First-principles data

compound	space group	theory	absorption cross section per particle volume (C_abs/V) for a small sphere immersed in water, 400 to 700 nm [μm²/μm³]	absorption cross section per particle volume (C_abs/V) for a small sphere immersed in water, 700 to 1350 nm [μm²/μm³]
Mg5Zn3	C2/m	r²SCAN	5.1	1.2